ScBeB4 (space group Cmmm) / r²SCAN / D_calc 3.17 g cm⁻³ / cohesive energy 5.95 eV per atom / N(EF) 0.12 per eV per atom
PmDyHg2 (space group Fm-3m) / r²SCAN / D_calc 11.23 g cm⁻³ / decomposition energy (negative if stable) 7 meV/atom / N(EF) 1.03 per eV per atom
potassium trifluorocuprate(II) (space group P4/mbm, no. 127) / r²SCAN / D_calc 4.00 g cm⁻³ / decomposition energy (negative if stable) -32 meV/atom / cohesive energy 3.87 eV per atom
CaMg6ZrB4 (space group P3m1, no. 156) / r²SCAN / D_calc 2.62 g cm⁻³ / decomposition energy (negative if stable) 99 meV/atom / cohesive energy 3.85 eV per atom / N(EF) 0.31 per eV per atom
ThSnPo (space group P4/nmm) / r²SCAN+rVV10 / D_calc 10.01 g cm⁻³ / decomposition energy (negative if stable) 10 meV/atom / cohesive energy 5.03 eV per atom / N(EF) 0.19 per eV per atom
NaZnSi (space group P4/nmm) / r²SCAN / D_calc 3.29 g cm⁻³ / decomposition energy (negative if stable) 86 meV/atom / cohesive energy 2.40 eV per atom / N(EF) 0.38 per eV per atom
MoO2(OH) (space group P1, no. 1) / r²SCAN+rVV10 / D_calc 4.61 g cm⁻³ / cohesive energy 5.10 eV per atom
RbNaTa2O6 (space group Pmm2, no. 25) / r²SCAN / D_calc 7.38 g cm⁻³ / decomposition energy (negative if stable) 28 meV/atom / cohesive energy 6.33 eV per atom
Cs2SeI6 (space group Fm-3m, no. 225) / r²SCAN+rVV10 / D_calc 4.89 g cm⁻³ / decomposition energy (negative if stable) -1 meV/atom / cohesive energy 2.29 eV per atom
K3Au3Sb2 (space group R-3m, no. 166) / r²SCAN / D_calc 6.46 g cm⁻³ / decomposition energy (negative if stable) -29 meV/atom / cohesive energy 2.79 eV per atom
MgPd4In3 (space group Im-3m, no. 229) / GGA-PBEsol / D_calc 9.85 g cm⁻³ / N(EF) 0.36 per eV per atom
Na2PdP2 (space group P4/mbm, no. 127) / r²SCAN+rVV10 / D_calc 4.07 g cm⁻³ / cohesive energy 3.33 eV per atom / N(EF) 0.31 per eV per atom
SrPb3GeSe5 (space group Cm, no. 8) / r²SCAN+rVV10 / D_calc 6.96 g cm⁻³ / decomposition energy (negative if stable) 59 meV/atom / cohesive energy 3.76 eV per atom
BeCN2 (space group Cmc21, no. 36) / r²SCAN / D_calc 2.70 g cm⁻³ / decomposition energy (negative if stable) -82 meV/atom / cohesive energy 5.84 eV per atom
KDyTi2O6 (space group Pmc21, no. 26) / r²SCAN / D_calc 5.66 g cm⁻³ / decomposition energy (negative if stable) 7 meV/atom
calcium thiocyanate (space group Pm, no. 6) / r²SCAN / D_calc 1.94 g cm⁻³ / cohesive energy 5.17 eV per atom